Computed values

C32H32N6O2 (P-1); r²SCAN+rVV10; heat of formation: -0.06 eV atom⁻¹
HgCu2Rb3F9 (P-3m1); r2SCAN; heat of formation: -2.29 eV atom⁻¹